{"formula": "Mo2Pt", "sg": "R32", "xc": "MACE-MPA-0 (machine-learned potential)", "formation energy [eV atom⁻¹]": -0.15}
{"formula": "Hg2AsCl", "sg": "R3m", "xc": "r2SCAN+rVV10", "remark": "doubtful: it includes the strain energy of another functional's geometry", "formation energy [eV atom⁻¹]": -0.20}
{"formula": "tetragonal BiOBr", "sg": "P4/nmm", "xc": "PBE+D3(BJ)", "hole effective mass (harmonic mean over directions) [m₀]": 1.036}
{"formula": "ordered KTa0.5Nb0.5O3", "sg": "Fm-3m", "xc": "PBEsol", "remark": "doubtful: it includes the strain energy of another functional's geometry", "formation energy [eV atom⁻¹]": -2.66}
{"formula": "CoCuFePb", "sg": "F-43m", "xc": "EAM (force field)", "volume per atom [Å^3/atom]": 15.8}
{"formula": "O6Pb2SnTi", "sg": "R3m", "xc": "SevenNet-l3i5 (machine-learned potential)", "volume per atom [Å^3/atom]": 13.5}
{"formula": "HfO8VZr2", "sg": "C222", "xc": "MACE-MPA-0 (machine-learned potential)", "frequency of the lowest Γ-point optical mode (negative values denote imaginary frequencies) [1/cm]": -62.92}
{"formula": "Au2Th", "sg": "P6/mmm", "xc": "SevenNet-0 (machine-learned potential)", "frequency of the lowest Γ-point optical mode (negative values denote imaginary frequencies) [1/cm]": 40.29}
{"formula": "Ta2Zr", "sg": "I4/mmm", "case": "+3% uniaxial strain along [001], other dimensions held", "xc": "PBEsol", "mean nearest-neighbor separation [Å]": 2.867, "shortest Ta–neighbor distance in the first coordination shell [Å]": 2.777, "largest Ta–ligand distance in the first coordination shell [Å]": 3.366}
{"formula": "FeLi2O3", "sg": "C2/m", "case": "-2% biaxial strain in the (001) plane", "xc": "PBEsol", "remark": "doubtful: the average over energy may be far from the value at the Fermi level itself, and can even change the other way", "near-EF spin polarization [%]": -99.66}
{"formula": "berlinite (AlPO4)", "sg": "P3121", "xc": "LDA", "remark": "without LO-TO splitting", "ω_max(Γ) [1/cm]": 1207}
{"formula": "NiRu", "sg": "P4/mmm", "xc": "PBE", "remark": "without LO-TO splitting", "ω_max(Γ) [1/cm]": 236}
{"formula": "In2NSb", "sg": "R3m", "case": "-0.75% uniaxial strain along [11-20]", "xc": "PBEsol", "remark": "doubtful", "Fermi velocity averaged over the Fermi surface [10⁵ m/s]": 5.205}
{"formula": "KO6ScZr2", "sg": "Amm2", "xc": "PBEsol", "formation energy [eV atom⁻¹]": -3.10}
{"formula": "Mo3S7SeV", "sg": "Cm", "xc": "optB88-vdW", "remark": "doubtful", "N(E) within ~0.4 eV of EF [states/eV per atom]": 0.260}
{"formula": "Cr3TaCN3", "sg": "P3m1", "case": "-0.8% uniaxial strain along [0001]", "xc": "LDA", "N(E) within ~0.2 eV of EF [states/eV per atom]": 0.419}